yttrium indium gallium nitride (Y6InGaN8) [C2/m, No. 12] by SevenNet-l3i5 (machine-learned potential) => formation energy -1.24 eV per atom
AgBiSe2 [P3m1] by GGA-PBEsol => formation energy -0.08 eV per atom; vs experiment: AgBiSe2 (P-3m1): formation enthalpy = -94.1 kJ/mol, or -0.244 eV/atom (298 K, EMF)
Ge2Al2S5 [P-3m1, No. 164] by r²SCAN (remark: doubtful: it includes the strain energy of another functional's geometry) => formation energy -0.68 eV per atom
cesium zinc chloride (Cs3ZnCl5) [I4/mcm, No. 140] by PET-OMat-S (machine-learned potential) => formation energy -1.93 eV per atom
ordered Hf0.75Zr0.25O2 [Cmmm, No. 65] by MACE-MPA-0 (machine-learned potential) => formation energy -3.61 eV per atom
rutile HfO2 [P42/mnm] by r²SCAN (remark: doubtful: it includes the strain energy of another functional's geometry) => formation energy -3.76 eV per atom; vs experiment: HfO2 (phase not stated): formation enthalpy = -271.1 kcal/mol (298 K)
hafnium tin oxide (HfSn3O8) [P2/m, No. 10] by GGA-PBEsol => formation energy -2.24 eV per atom
SnZn4SeTe4 [R3m, No. 160] by rev-vdW-DF2 => formation energy -0.25 eV per atom
Zn2GaAl3O8 [Cm] by DFT-LDA (remark: doubtful: it includes the strain energy of another functional's geometry) => formation energy -2.67 eV per atom
intermetallic GdYPt2Sn2 [R3m, No. 160] by PET-OMat-S (machine-learned potential) => formation energy -1.01 eV per atom
InB3P4 [P-43m, No. 215] by GGA-PBE => formation energy 0.04 eV per atom
magnesium tin oxide (MgSnO2) [P4_2mc, No. 105] by SevenNet-l3i5 (machine-learned potential) => formation energy -1.77 eV per atom
Zr2CTe2 [I4/mmm] by rev-vdW-DF2 => formation energy -0.54 eV per atom
anatase TiO2 [I41/amd] by DFT-LDA => formation energy -3.46 eV per atom; vs experiment: formation enthalpy = -939.7 kJ/mol (anatase, 298 K)
WMoSe3Te, two-dimensional (2D) nanosheet by optB88-vdW (remark: doubtful: it includes the strain energy of another functional's geometry) => formation energy -0.31 eV per atom
Re3S5Se, two-dimensional (2D) nanosheet by PW91 (remark: doubtful: it includes the strain energy of another functional's geometry) => formation energy -0.30 eV per atom